According to r2SCAN, Ti2BN (space group Cmcm) has an elastic constant (C44) of 154 GPa, an elastic constant (C55) of 213 GPa and an elastic constant (C66) of 147 GPa.

According to r2SCAN, NbPd5 (space group Cmmm) has an elastic constant (C44) of 87.2 GPa, an elastic constant (C55) of 106 GPa and an elastic constant (C66) of 96.3 GPa.

According to r2SCAN, CaAg2MgF6 (space group P21/c) has an elastic constant (C44) of 26.1 GPa, an elastic constant (C55) of 21.9 GPa, an elastic constant (C66) of 32.6 GPa, an elastic constant (C15) of 0.9 GPa, an elastic constant (C25) of 3.6 GPa and an elastic constant (C35) of -5.2 GPa.

According to r2SCAN, PdRuLa3 (space group P-1) has an elastic constant (C44) of 13.9 GPa, an elastic constant (C55) of 17.1 GPa, an elastic constant (C66) of 19.3 GPa, an elastic constant (C14) of 0.5 GPa, an elastic constant (C15) of 6.7 GPa and an elastic constant (C16) of -0.7 GPa.